Simulation summary

In₂ScYN₄ (space group No. 99)
functional: rSCAN
conduction-band effective mass: 0.34 m_0

PbBa₂S₃ (space group No. 164)
functional: DFT (r2SCAN)
conduction-band effective mass: 0.40 m_0